interstitially incorporated O close to where an amorphous Al₂O₃ film meets bixbyite-phase In₂O₃(001), 7.5 Å into the bixbyite In2O3 from interface 1, bonded to 1 In + 2 O at charge +2, bonded to 4 In at charge -2
functional: TASK
remark: one site in one model; a metastable level in HSE06; the defect moves or rebonds away from this site; its depth differs with its charge; the same calculation in HSE06 missed its lab check
ε(0/-1) above E_V of bixbyite In₂O₃: 1.94 eV
ε(-1/-2) above E_V of bixbyite In₂O₃: 1.38 eV

clean Ru(0001) surface, band of the C-H stretch of CH3 bonded to Ru and Si (the higher in wavenumber of 2 such; 2 modes per cell) at the reacting site after the step SiHMe3 → SiMe3* + H*, 1.0 nm² cell
functional: rev-vdW-DF2
remark: the product may have lower forms
average length of the stretching bonds: 1.103 angstrom

c-indium oxide, Zn_{In}–Zn_{In} complex, charge -1, spin 1/2, on the In site with 6 O at a mean 2.18 Å and the In site with 6 O at a mean 2.19 Å, about C1 symmetry, nucleus: O with 3 In at 2.15 to 2.21 Å and 1 Zn at 2.25 Å, 2.53 Å from the atom with the most spin
functional: PBEsol on HSE06 geometries
remark: this charge is never the stable one
¹⁷O Fermi contact term: -20.5 MHz
anisotropic part b of the ¹⁷O hyperfine interaction (A∥ = a_iso + 2b): -31.7 MHz
¹⁷O nuclear quadrupole coupling e²Qq/h: -2.23 MHz
Voronoi spin population of the atom: 0.207 electrons

amorphous Ga-Zn-O with Ga:Zn = 2:1, Ga atom (bonded to 4 O; 3.27 Å from the defect) at an O vacancy (charge +2; the missing O was bonded to 3 Ga; nearest metals Ga at 1.7 Å, Ga at 1.9 Å, Ga at 2.5 Å, Ga at 3.3 Å and Zn at 3.3 Å)
functional: DFT (r2SCAN)
remark: such values missed their lab check; a learned potential made the glass; includes a lasting rearrangement of the glass
⁷¹Ga C_Q: 20.6 MHz
electric field gradient asymmetry parameter: 0.39

β-Si₃N₄(0001) with 6.0 NH₂/nm² and 6.0 NH/nm², gain peak (mostly the symmetric N-H stretch of hydrogen-bonded NH2 bonded to Si) in the infrared difference spectrum (after less before, reacting groups only, field normal to the surface, 20 cm-1 line width) of the step Ru(dmbd)(CO)3 → Ru(dmbd)(CO)2* + CO (dmbd = 2,3-dimethylbutadiene), 1.5 nm² cell
functional: r²SCAN+rVV10
remark: such values missed their lab check in r2SCAN+rVV10; the product may have lower forms
ω_harm: 3529 cm-1

the reaction NH2* → NH* + H* on Rh(100)
functional: r²SCAN+rVV10//rev-vdW-DF2
remark: the same calculation in rev-vdW-DF2 missed its lab check
E_a from the adsorbed reactant: 1.15 eV

rutile tin dioxide, N_{O}–N_{O} complex, charge +2, spin 1, about C1 symmetry, nucleus: N with 1 N at 1.28 Å and 2 Sn at 2.12 to 2.34 Å, part of the defect and with the most spin
functional: hybrid DFT (HSE06)
¹⁴N isotropic hyperfine coupling constant: 17.3 MHz
¹⁴N dipolar HFCC A_dip (A∥ = A_iso + 2A_dip): -12.0 MHz
Voronoi spin population of the atom: 0.883 electrons
PAW-sphere s spin population of the atom: 0.022 electrons
integrated p spin density inside the atomic PAW sphere: 0.577 electrons

bixbyite yttrium oxide, Ti_{Y} center, charge 0, spin 1/2, on the Y site with 6 O at a mean 2.28 Å, about S6 symmetry
functional: r²SCAN on HSE06 geometries
total spin population on the O atoms: 0.08 electrons
total spin population on the Ti atoms: 0.90 electrons
total spin population on the Y atoms: 0.01 electrons

interstitial H near the interface of Al2O3 on Si(001), 0.5 Å into the amorphous Al2O3 from interface 1, the upper (001) face of Si against Al2O3, bonded to 1 O at charge +1, bonded to 1 Al at charge -1
functional: HISS
remark: one site in one model; shallow levels aren't counted; its depth differs with its charge
charge state of lowest formation energy with E_F at the silicon valence band edge: 1 e
stable charge state with the Fermi level at the conduction band minimum of Si: -1 e

non-crystalline HfSiO₄, reaction Si-O + H2S → Si-SH + H-O of one molecule with one Si-O bond, mean over 2 typical bonds
functional: PBE0-D3(BJ) on r²SCAN+rVV10 geometries
remark: barely checked against measurements; a learned potential made the glass; probably about 0.2 eV too low, to judge by coupled cluster on molecules; the search is unsure in glasses with a metal; the molecule may have easier ways to react; at some sites a higher saddle may lie on the way
E_TS (vs. free gas + empty glass): 2.17 eV
ΔE‡ relative to the molecule's lowest minimum beside the bond: 2.21 eV

In-Ga-Zn oxide (amorphous, 1:1:2 metal atomic ratio), O atom (bonded to 1 In and 2 Zn; to 2 In and 2 Zn without the defect; 2.14 Å from the defect) at an O vacancy (charge 0; the missing O was bonded to 1 In and 2 Zn; nearest metals Zn at 1.9 Å, Zn at 2.0 Å, Ga at 2.7 Å, In at 2.7 Å and Zn at 3.5 Å)
functional: HSE06 on r²SCAN geometries
remark: such values missed their lab check; a learned potential made the glass
C_Q(¹⁷O): -2.99 MHz

amorphous Hf2Si2O5N2, reaction Hf-O + HCl → Hf-Cl + H-O of one molecule with one Hf-O bond, at one 2.22 Å bond picked as typical, with the attacked Hf bonded to 4 O and 2 N, and the leaving O to 1 Si and 2 Hf at angles of 93° and 135° to the bond
functional: r²SCAN on r²SCAN+rVV10 geometries
remark: the same calculation in r2SCAN+rVV10 missed its lab check on reaction energies; a learned potential made the glass; other bonds change too; the search is unsure in glasses with a metal; the molecule splits at another bond first
ΔE_rxn (vs. free molecule + empty glass, negative = favourable): 0.10 eV